DFT results

Task: estimate the BEEF-vdW result for the W2Mo2Co (010) surface in Cm (9.4-Å-thick slab) (remark: doubtful: it includes the strain energy of another functional's geometry).
Answer: surface energy per unit area 3.10 J/m2

Q: What does r2SCAN give for the Zr2TiO6 (001) surface in P4_2/mnm (14.1-Å-thick slab)?
A: The surface energy per unit area is 2.04 J/m2.

Q: What does LDA give for the Zr3N2 (11-20) surface in R3m (4.8-Å-thick slab) (remark: doubtful: it includes the strain energy of another functional's geometry)?
A: The surface energy per unit area is 2.45 J/m2.

Q: What does r2SCAN+SOC give for the Pt2CuIn (100) surface in I4/mmm (4.0-Å-thick slab)?
A: The surface energy per unit area is 1.65 J/m2.

Task: estimate the PBEsol result for the PtGeTe (001) surface in P2_13 (15.6-Å-thick slab).
Answer: surface energy per unit area 0.92 J/m2

Q: What does r2SCAN+SOC give for the (010) surface of NbWMo4 in Cmm2 (6.7 Å film) (remark: doubtful: it includes the strain energy of another functional's geometry)?
A: The surface energy per unit area is 3.09 J/m2.

Q: What does PBEsol give for the KO3Br (11-20) surface in R3m (8.9-Å-thick slab)?
A: The surface energy per unit area is 0.17 J/m2.

Q: What does HISS give for the Ba2Ag3In6 (10-10) surface in P-62m (14.9-Å-thick slab) (remark: doubtful: it includes the strain energy of another functional's geometry)?
A: The surface energy per unit area is 0.61 J/m2.